Computed values

HSE06 hybrid DFT run on monoclinic HfO₂ (P2₁/c), sodium-for-hafnium substitution, in its lowest form at each charge (remark: not checked against measurements) finished: ΔEf (q = -3, EF = E_VBM) at a hydrostatic volume change ΔV/V0 = -1.5% = 190 meV, ΔEf (q = -3, EF = E_VBM) at a hydrostatic volume change ΔV/V0 = +1.5% = -162 meV, E_form(ε_biax = -2%) − E_form(ε_biax = 0), (001) plane, q = -3, EF = EV = 551 meV, E_form(ε_biax = +2%) − E_form(ε_biax = 0), (001) plane, q = -3, EF = EV = -476 meV, strain-induced shift in formation energy for charge state q = -3 with EF at the valence band maximum, uniaxial stress along [100], ε = -1% = 163 meV, strain-induced shift in formation energy for charge state q = -3 with EF at the valence band maximum, uniaxial stress along [100], ε = +1% = -168 meV
LAK on r²SCAN geometries run on glassy Ga₂O₃, Ga atom (neighbours O at 1.92, 1.93, 1.94, 1.96 and 2.01 Å; nearest metal Ga at 2.92 Å; 5.17 Å from the defect) at an O vacancy (charge +1; the missing O was bonded to 3 Ga; nearest metals Ga at 1.9 Å, Ga at 2.4 Å, Ga at 3.0 Å, Ga at 3.2 Å and Ga at 3.7 Å) (remark: a learned potential made the glass; this form is never the stable one in HSE06) finished: local s spin magnetization inside the PAW sphere = 0.004 electrons, spin-up minus spin-down p occupancy of the atom's PAW sphere = 0.003 electrons, d-orbital spin population in the atom's PAW sphere = 0.001 electrons
r²SCAN + T-matrix and Boltzmann transport run on AlAs, tin-for-arsenic substitution, charge -1, no free-carrier scattering, 1e20 defects/cm³, 300 K, relaxation-time approximation (remark: this method missed its lab check on dopants that give free carriers; the defect's scattering is probably a little low) finished: frequency at which the cumulative κL reaches 50% of its total = 1.7 THz, mean free path below which phonons carry 50% of the heat = 280 nm
scalar-relativistic MP2 run on an isolated pair of neutral Li and K atoms, lowest electronic state found, head-on collision, by centre-of-mass energy (remark: not checked against measurements) finished: distance of closest approach at 1 eV = 2.060 Å, distance of closest approach at 3 eV = 1.649 Å, distance of closest approach at 10 eV = 1.264 Å, distance of closest approach at 30 eV = 0.968 Å, distance of closest approach at 100 eV = 0.640 Å, distance of closest approach at 300 eV = 0.4179 Å
transition-state theory on rev-vdW-DF2//r²SCAN+rVV10 run on bare Mo(110) surface, reaction [C5H13O2Si]* + Ru(EtCp)2 → EtCp* + [C5H13O2Si]Ru(EtCp)* (Ru(EtCp)2 = bis(ethylcyclopentadienyl)ruthenium) at a full inhibitor layer of trimethoxy(propyl)silane (bound by Si(nPr)(OMe)3 → SiC5H13O2* + CH2O* + ½ H2; 2.0 per nm²), 1.54 nm² cell, gas at 10 Pa (remark: not checked against measurements; from a constrained structure, not a true saddle; the final products' energy is unknown; with estimated vibrations) finished: log10 of the net rate per site in s⁻¹ at 150 °C, for this reaction in the absence of competing ones = -40.3, log10 of the net rate per site in s⁻¹ at 250 °C, for this reaction in the absence of competing ones = -32.9, log10 of the net rate per site in s⁻¹ at 350 °C, for this reaction in the absence of competing ones = -27.8
ωB97M-V//ωB97X-D3(BJ) run on gaseous GaMe2(GeH3), name: (germyl)dimethylgallium (remark: not checked against measurements) finished: vertical ionization energy = 9.03 eV, adiabatic ionization energy (AIE) = 8.12 eV, AEA = 0.42 eV, negative-ion vertical detachment energy = 1.21 eV
r²SCAN-D4//ωB97X-D3(BJ) run on dipolar dissociation (DD) channel e⁻ + MoOClI → O⁻ + [MoClI]⁺ + e⁻ (gas phase) (remark: not checked against measurements) finished: thermodynamic threshold (T = 0 K) = 13.48 eV
optB88-vdW//rev-vdW-DF2 run on CH₂C* → CH₂* + C* on Rh(211) (remark: the same calculation in rev-vdW-DF2 missed its lab check) finished: energy barrier for the surface reaction from the adsorbed initial state = 1.37 eV
r²SCAN-D4//ωB97X-D3(BJ) run on gas-phase ion-pair formation e⁻ + Se(vinyl)Cl → SeCl⁻ + C2H3⁺ + e⁻ (remark: not checked against measurements) finished: thermodynamic threshold (T = 0 K) = 9.32 eV
RPBE//rev-vdW-DF2 run on VSi2 (P6222), (10-13) surface, outer planes as cut: V2/Si/Si2/V at depths of 0.0/0.3/0.6/0.9 Å (remark: not checked against measurements) finished: surface formation energy (at mid-range chemical potentials) = 2.5 J m-2
PBEsol on rescaled r²SCAN geometries run on WSi₂ (I4/mmm), unsupported (101) film with a thickness of 2.97 nm, made, 30 atomic layers, both faces Si-terminated and cut 0.99 Å above the next W layer (remark: not checked against measurements) finished: energy per atom relative to the bulk crystal at 0 K = 0.136 eV per atom, excess energy per unit nominal surface area at 0 K = 2.42 J m-2
rev-vdW-DF2//r²SCAN+rVV10 run on amorphous MoO3 with 4.1 OH per nm² (a model of molybdenum's native oxide), carrying the product of Mo(CO)6 → Mo(CO)5* + CO, reaction Mo(CO)5* + H2 → Mo(CO)5(H2) (which leaves the surface), 1.46 nm² cell (remark: not checked against measurements; one patch of a glass that a learned potential made; the precursor's own reaction is doubtful) finished: reaction energy between isolated reactants and isolated products = 0.72 eV